Computed values

A (0001) slab of Ag (roughly 7 Å in thickness, outermost Ag sites occupied by Cu) was studied in PBE, where its work function equals 4.5 eV. Within PBE, the (11-20) surface of Li4CdP2 (R-3m) (6.6 Å film) (remark: doubtful) is found to have a shortest interatomic distance d_min of 2.367 Å. Neutral Si on the Pd site (Si_Pd) in NiPdSi₄ (R3̄m) (24-atom supercell, referenced to the pure elements) was studied in PBEsol, where its E_f equals 1.9 eV. A neutral O vacancy (site 4 of 6) in HfZr3O8 (Amm2) (24-atom cell) was studied in PBE, where its calculated widest gap in the density of states around EF equals 2.796 eV and its calculated highest occupied to lowest unoccupied eigenvalue gap equals 1.045 eV. TaSiC2 (P63mc) was studied in MACE-MPA-0 (machine-learned potential), where its lowest ω_opt(Γ) (< 0 if imaginary) equals 52.46 1/cm. A neutral H interstitial in rock-salt HfN (Fm-3m) (32-atom cell, Hf-rich) was studied in r2SCAN (remark: doubtful: it includes the strain energy of another functional's geometry), where its E_f equals 1.5 eV. A 2D form of NbGaS₂Se₂ (Pm) (1-layer slab) was studied in PBE+D3(BJ), where its calculated band gap equals 0.0 eV. Within PBEsol, the (100) surface of LaSi2TaO8 (I-4m2) (10.3 Å film) is found to have an E_vac − E_CBM of 4.0 eV. A neutral Ta vacancy (V_Ta) in NbTaO₅ (Pm) (28-atom supercell, referenced to the pure elements) was studied in PBE, where its E_f equals 16.8 eV. Within PBE, a (112̄0) slab of SnPbSe₂ (R3̄m) (slab thickness = 13.0 Å) is found to have a calculated min. direct gap of 0.742 eV. A neutral Si vacancy (V_Si) (site 6 of 12) in ordered Ge₀.₂₅Si₀.₇₅ (P3m1) (Si-rich case, periodic cell with 48 atoms) was studied in r2SCAN, where its E_f equals 3.8 eV. Within PET-OMat-S (machine-learned potential), VTa₂C₃ (P3̄m1) is found to have an average volume per atom of 11 Å3/atom.